Calculated properties

According to r2SCAN, Y2PtAu3Ga4 (space group P-4m2) has a states at the Fermi level of 0.46 per eV per atom. According to r2SCAN, Zr2Cu7 (space group C2/m) has a states at the Fermi level of 0.64 per eV per atom. At the r2SCAN level, CuPt2Se4 (space group P2/m) shows a states at the Fermi level of 0.024 per eV per atom. According to r2SCAN+U+rVV10, Li5MnI8 (space group Cmmm) has a states at the Fermi level of 0.28 per eV per atom.